First-principles data

At the r²SCAN+rVV10 level, perovskite holmium scandate shows a bulk modulus of 187 GPa.
According to r²SCAN+rVV10, CsHoCdTe3 (Cmcm) has a lattice thermal conductivity in its best direction at 300 K by the Boltzmann equation in r2SCAN of 1.61 W/(m K).
At the PBEsol, with independent particles level, TiW3P4 (Pm) (gap: HSE06) shows a thickness for an optical density of 3 at 193 nm of 39 nm, a film's refractive index n at 193 nm of 2.55 and a film's extinction coefficient k at 193 nm of 2.60.
At the Boltzmann equation in r²SCAN+U level, ZnMnF6 (R-3) (remark: without scattering by spins) shows a ratio of the best direction's lattice thermal conductivity to the worst's at 300 K by the Boltzmann equation in r2SCAN+U of 1.37, a lattice thermal conductivity in its worst direction at 300 K by the Boltzmann equation in r2SCAN+U of 4.77 W/(m K) and a mean lattice thermal conductivity in r2SCAN+U at 300 K of 5.35 W/(m K).